A H vacancy defect in CsOH·3H2O in P21/c (lattice site 4e (0.35, 0.66, 0.41), growth environment where the defect forms most readily) was studied in r²SCAN+rVV10 with HSE06 band edges, where its defect formation energy of the +3 charge state for EF at the valence band edge equals -3.36 eV, its defect formation energy of the +2 charge state for EF at the valence band edge equals -2.50 eV, its defect formation energy of the +1 charge state for EF at the valence band edge equals -0.63 eV, its defect formation energy of the 0 charge state for EF at the valence band edge equals 2.00 eV and its defect formation energy of the -1 charge state for EF at the valence band edge equals 3.88 eV.
A Si vacancy defect in BaSi7P10 in P1 (at (0.49, 0.64, 0.52), Wyckoff 1a) was studied in HSE (remark: further charges may be stable), where its (0/+2) level relative to the valence band maximum equals 0.07 eV, its (0/+2) level's depth below the conduction band minimum equals 1.31 eV, its (-2/0) level relative to the valence band maximum equals 1.12 eV and its (-2/0) level's depth below the conduction band minimum equals 0.26 eV.
Within HSE, iron(III) niobate(010) surface in C2/m (FeNbO4-terminated, with FeNbO4 beneath, from the bulk band edges) is found to have an ionisation energy of 7.79 eV.
The vacancy-Ca pair (Vac_Y–Ca_Y) in bixbyite yttria was studied in PBE0 (remark: Ca_Y–v_Y(-4) may not be converged), where its (-4/-3) level relative to the valence band maximum equals 2.64 eV.
La3SbO3(100) surface in C2/m (O-terminated, with La2Sb beneath, from the bulk band edges) was studied in r²SCAN, where its EA equals 1.67 eV.
N vacancy in beta-TaON in P21/c was studied in DD-RSH-CAM, where its (+1/+3) level relative to the valence band maximum equals 1.91 eV and its (+1/+3) level's depth below the conduction band minimum equals 1.47 eV.
Within HSE, manganese phosphorus triselenide(0001) surface in R-3 (terminated by 3 Se, with P beneath, from the bulk band edges) is found to have an ionisation energy of 6.21 eV.
La3IrO7(101) surface in Cmcm (terminated by half a layer of O, with O and O beneath) was studied in r²SCAN, where its isotropic part of the surface stress tensor (positive for tension) equals 0.8 N/m.
A Ti interstitial defect in magnesium oxide was studied in HSE (remark: further charges may be stable), where its (0/+1) level relative to the valence band maximum equals 5.90 eV and its (0/+1) level's depth below the conduction band minimum equals 0.64 eV.
Within HSE, the (0001) surface of MoN2 in P-6m2 (ending in N over Mo, from the bulk band edges) is found to have an EA of 5.62 eV.
Within r²SCAN, the (10-10) surface of LaInTeO6 in P-31c (ending in In (out of InTeO2) over 2 O, TeO2 (out of InTeO2) and 2 O) is found to have a shift of the outer In atoms toward the vacuum, relative to the slab midplane of -0.27 Å.
Within r²SCAN, europium dicarbide(001) surface in I4/mmm (C-terminated, with Eu beneath) is found to have an isotropic part of the surface stress tensor (positive for tension) of 0.7 N/m.
A neutral Cd vacancy in CdTe in P6422 (Cd-rich) was studied in r²SCAN+rVV10, where its defect formation energy (no ionic relaxation) equals 2.50 eV and its ΔM_net equals 0.0 μ_B.
Within r²SCAN, Co5Ni2(001) surface in C2/m (Co-terminated, with Ni, Co, Co and Co beneath) is found to have an E_vac − EF of 4.24 eV.
Within r²SCAN with HSE06 band edges, N replacing Se in Na2PtSe2 in Cmc21 (4a site (0, 0.05, 0.26), most favorable growth conditions for the defect) is found to have a defect formation energy at mid-gap of 3.31 eV.
Within r²SCAN, SrGe7P12(11-20) surface in R-3 (terminated by half a layer of SrGe, with P beneath) is found to have an empty surface state depth below EC of 0.55 eV and an isotropic part of the surface stress tensor (positive for tension) of 0.5 N/m.